According to DFT (r2SCAN), ordered InCuHfSe2.5S0.5 [Pm] (+3% uniaxial deformation along [100], cell otherwise fixed) has an E_strain of 2.494 meV/atom and a σ_uniaxial (tensile > 0) of 1.167 GPa.

At the MACE-MPA-0+D3(BJ) (machine-learned potential) level, ordered Mg0.25Hg0.75S [R3m] (ε_biax = +2.4% in the (0001) plane, all other strains zero) shows an E_strain of 11.22 meV/atom and a mean in-plane stress (negative in compression) of 2.824 GPa.

At the PET-OMat-S (machine-learned potential) level, NaLaNiCuAs2 [P-6m2] (+0.8% biaxial strain in the (0001) plane) shows an E_strain of 1.417 meV/atom and a mean in-plane stress (negative in compression) of 1.353 GPa.

At the PET-OMat-S (machine-learned potential) level, intermetallic UCo4Sn [F-43m] (ε_[111] = +0.5%, uniaxial) shows an E_strain of 0.151 meV/atom and a σ_uniaxial (tensile > 0) of 0.758 GPa.